Computed values

the reaction SiClF3* → SiF3* + Cl* on Ni/Si-terminated NiSi(111) by harmonic transition-state theory on optB88-vdW//rev-vdW-DF2 (remark: the same calculation in rev-vdW-DF2 missed its lab check on barriers) -> log10 of the rate constant of the forward reaction in s⁻¹ at 200 °C 6.8, log10 of the rate constant of the forward reaction in s⁻¹ at 300 °C 7.7, log10 of the rate constant of the forward reaction in s⁻¹ at 400 °C 8.4, log10 of the reverse rate constant in s⁻¹ at 300 °C, per site at unit coverages -3.4, log10 of the reactive sticking coefficient at 300 °C -5.0
the reactant complex of the gas-phase reaction Ru(EtCp)2 + C6H5OH → Ru(OC6H5)(EtCp) + EtCpH, singlet; second reactant: a molecular model of a phenolic hydroxyl; surface modeled: an oxidised carbon mask, or a resist; EtCpH: 1-ethylcyclopentadiene by PBE0-D3(BJ)//ωB97X-D3(BJ) (remark: not checked against measurements) -> enthalpy change from the free reactants at 298 K -32.7 kJ/mol
gaseous VI⁻, quartet, anion of: vanadium monoiodide by ωB97X-D3(BJ) (remark: a ground state's spin is unsure) -> V–I distance 2.687 angstrom
amorphous Al2O3 on amorphous InGaZn4O7, O atom (bonded to 2 Al at 1.84 to 1.94 Å and 2 Zn at 2.04 to 2.09 Å; 3.1 Å from the defect's centre; 0.1 Å into the amorphous Al2O3 from the interface) at C on O's site with added H (charge 0; spin moment 1 μB; 1.4 Å into the amorphous InGaZn4O7 from the interface) in a stack by PBEsol ΔSCF on HSE06 geometries (remark: atoms' shifts narrowly missed their lab check; one small model of the interface; the mean of any spin-split line; includes a wider rearrangement of the stack; a lower structure may be missing; includes this model's interface dipole) -> O 1s CLS vs. mean BE inside defect-free a-InGaZn₄O₇ 0.18 eV
Si₂CN₄ (silicon carbodiimide nitride) (Aea2), B substituting for Si by r²SCAN -> Q_Bader(B), q = -1 2.32 e
monoclinic HfO₂(1̄11) after fluorination to a coverage of 18.3 F/nm², one impact of a neutral 25 eV H atom, incident along the normal, aimed at a point 0.1 Å from the highest Hf atom, on a line that passes 0.54 Å from F 1.8 Å above the top and 0.10 Å from Hf at the top, slab at 0 K by r2SCAN molecular dynamics (remark: one trajectory, not a mean) -> energy of the most energetic F recoil in the target 0.73 eV
BC* dissociation into B* and C* on the Si-terminated CoSi₂(111) surface by RPBE//rev-vdW-DF2 -> forward barrier Ea,fwd, referenced to the adsorbed reactant 1.53 eV
reaction AlH3* + CuCl* → AlH3Cl* + Cu* on Cu(111) by RPBE//rev-vdW-DF2 (remark: this method puts whole depositions too far uphill) -> reaction energy E_rxn, non-interacting separate adsorbates -0.57 eV
TiO₂ (amorphous), reaction Ti-O + HF → Ti-F + H-O of one molecule with one Ti-O bond, at one 1.88 Å bond picked for a low transition state, with the attacked Ti bonded to 6 O, and the leaving O to 3 Ti at angles of 94° and 131° to the bond by rev-vdW-DF2 on r2SCAN+rVV10 geometries (remark: not checked against measurements; a learned potential made the glass; the search is unsure in glasses with a metal) -> ΔE(free molecule + empty glass → pre-reaction complex) -0.26 eV
elementary step Al(C₂H₅)₂* + TaCl₅* → Al(C₂H₅)₂Cl* + TaCl₄* on Al-terminated Al₃Ta(110) by optB88-vdW//rev-vdW-DF2 (remark: this method puts whole depositions too far uphill; the program warned about an electronic state) -> reaction energy E_rxn, non-interacting separate adsorbates -1.39 eV
monoclinic gallium oxide, C in an interstitial position, net spin 0 μB at charge +4 and 1 μB at charge +3 by DD-r2SCAN (remark: one charge is never the lowest (negative U); the host also self-traps holes; such values missed their lab check) -> vertical emission energy for radiative hole capture at charge state +3 0.94 eV
polar orthorhombic (Pca21) Hf0.5Zr0.5O2 with La on 6.25% of the cation sites, Y on 6.25% of the cation sites and compensating vacancies on 3.12% of the O sites, stress-free, one quasi-random Hf14Zr14La2Y2O62 cell, lowest unconstrained path found for polarization reversal in 32 formula units by r2SCAN+rVV10 (remark: the saddle is unconfirmed) -> cell volume per cation at the saddle point 34.58 Å3, theoretical Eg (at the transition state) 3.7 eV
SiHMe3 adsorbed on Si(100)-(2×1), with one NH2 and one H on each dimer, and every NH2 on the same side of the row, coverage 0.85 per nm², intact by r2SCAN+rVV10 -> shortest nonbonded H···H distance between adsorbate and surface 2.21 angstrom
non-crystalline HfO₂ layer over a non-crystalline Al₂O₃ underlayer, Hf atom (bonded to 5 O at 2.01 to 2.26 Å; 2.0 Å from the defect's centre; 2.1 Å into the amorphous HfO2 from the interface) at an O vacancy (charge +1; spin moment 1 μB; 3.1 Å into the amorphous HfO2 from the interface) in a stack by HSE06 ΔSCF (remark: atoms' shifts narrowly missed their lab check; one small model of the interface; the mean of any spin-split line; the frozen core made Hf's shifts 21% too large in test molecules) -> Hf 4f core-level shift relative to the same atom in the defect-free structure 0.16 eV
gaseous InMe2(OSiH3), name: dimethyl(siloxo)indium by PBE0-D3(BJ)//ωB97X-D3(BJ) (remark: not checked against measurements) -> IP_vert 9.31 eV, IP_ad 8.63 eV, adiabatic electron affinity Eea 0.77 eV, vertical detachment energy of the anion 1.71 eV
W-site Y paired with a neighbouring S vacancy in free-standing ML 2H-WS₂ by HSE (remark: such sites, shapes and spins missed their lab check) -> M_tot (spin only, q = -2) 1 μ_B, nearest-neighbor Y–S distance in charge state -2 2.60 angstrom, Y Bader charge, charge state -2 1.72 e
AlN (aluminum nitride) (P6₃mc), cleavage along a (101̄0) plane doped with As at N sites, wurtzite structure, 1.62 As per nm² or 1 per 4 primitive cells of the plane, neutral cell, cut between atomic planes 1.79 Å apart, with Al and N outermost on both sides by r2SCAN+rVV10 on r2SCAN geometries (remark: not checked against measurements; may depend on the slab's thickness) -> change in relaxed cleavage energy per arsenic atom (energy of segregation from the crystal to the cleaved surface, negative means embrittlement) -3.89 eV, relaxed (W_sep − W_sep,pure)/W_sep,pure -19.3 %, relaxed cleavage energy (sum over both faces) 4.23 J/m²
a-InGaZnO₄ with OH coverage of 6.9 nm⁻², surface Ga atom (bonded to 4 O, and to O of the adsorbate; 2.4 Å below the adsorbate-free surface's top heavy atom) beside reacted hexafluoroacetylacetone (enol) (split into C5HF6O2 (on Ga) and H (on O)), coverage 0.86 per nm² by PBEsol ΔSCF on r2SCAN+rVV10 geometries (remark: its lab check passed, but had no case like this; one small patch, and a learned potential made the glass; the surface is metastable, as it has a lower form; other products may be lower) -> Ga 2p3/2 chemical shift referenced to the substrate's own Ga 2p3/2 line 0.62 eV
ring fragment cyclo[CH₂CH₂CH₂CH₂CH₂] adsorbed on the Si-terminated Mo₃Si(110) facet by rev-vdW-DF2 -> longest C-C bond length in the adsorbate 1.55 angstrom
SiBrCl(ads) → SiCl(ads) + Br(ads) on Si-terminated tetragonal WSi₂(112) by harmonic transition-state theory on optB88-vdW//rev-vdW-DF2 (remark: the same calculation in rev-vdW-DF2 missed its lab check on barriers) -> log10 of the rate constant of the forward reaction in s⁻¹ at 200 °C 10.3, log10 of the rate constant of the forward reaction in s⁻¹ at 300 °C 10.7, log10 of the rate constant of the forward reaction in s⁻¹ at 400 °C 10.9, log10 of the reverse rate constant in s⁻¹ at 300 °C, per site at unit coverages 8.2
clean GeO₂(110) (rutile), etch step *Ge + *OH + HF(g) → *Ge-F + H2O(g) (HF turning OH into H2O; once the site has reacted with 1 HF), 1.07 nm² cell by transition-state theory on rev-vdW-DF2//r2SCAN+rVV10 (remark: not checked against measurements; sensitive to the slab's thickness; the products lie above the transition state) -> log10 of the rate per vacant site in s⁻¹ for barrier crossing from the gas phase, 1 Torr and 600 °C 4.5, log10 k (k in s⁻¹) at 25 °C, starting from the adsorbed state 11.8, log10 k (k in s⁻¹) at 250 °C, starting from the adsorbed state 12.0, log10 k (k in s⁻¹) at 600 °C, starting from the adsorbed state 12.1
w-Zn₀.₆₇Mg₀.₃₃O with 2.08% Se on the anion sublattice, stress-free, one quasi-random Zn32Mg16O47Se cell by r²SCAN (remark: not checked against measurements) -> kt2 (electromechanical coupling) 12.1 %
O_i in a-In-Ga-Zn-O (In:Ga:Zn = 10:1:1), at a site where it rests at charge 0 as a peroxide ion, with O bonded to In at 2.28 Å, In at 2.28 Å, and O bonded to Ga at 1.92 Å, In at 2.23 Å, In at 2.60 Å, Fermi level at the conduction band minimum, against ½O2 by r²SCAN (remark: a learned potential made the glass; not checked against measurements, and a related check on crystals missed; a single hole may be bound too weakly; one site in one model; includes a lasting rearrangement of the glass) -> E_f (q = -1) 0.52 eV
gas-phase ion-pair formation e⁻ + PEt → P⁻ + C2H5⁺ + e⁻ by B2GP-PLYP-D3(BJ)//ωB97X-D3(BJ) (remark: not checked against measurements) -> Eth (thermochemical, 0 K) 9.96 eV